Al2CTe [I-42d, tetragonal]
functional: HSE06
computed VBM–CBM gap: 1.37 eV

Ga4Sb3As [R3m, rhombohedral]
functional: Meep, on r²SCAN+rVV10
photomask dense-line image contrast: 91.7 %
mask's best-focus shift between two pitches: 14.3 nm

Sr3Na (211) [Pm-3m, cubic]
functional: r2SCAN
work function: 2.60 eV

monoclinic Lu2O3 [C2/m], ion: O, by: vacancy, directions: 1
functional: r²SCAN (on a learned potential's structures, which DFT didn't relax again where its forces were small, with any size correction from that potential's own relaxations)
remark: here with no correction for the supercell's size
O vacancy migration barrier along the lowest-energy path: 0.64 eV

SiTeS [C2/m, monoclinic]
functional: r²SCAN+rVV10
volume per atom: 29.9 Å³/atom

PdMg3 (10-12) [P6_3/mmc, hexagonal]
functional: r2SCAN
surface energy γ: 0.94 J m⁻²

zhangpeishanite (BaClF)
functional: HSE06
net spin moment: 0.00 Bohr magnetons per atom

Re4Ca3Ge4 [I-43m, cubic]
functional: r2SCAN
heat of formation: -0.13 eV/atom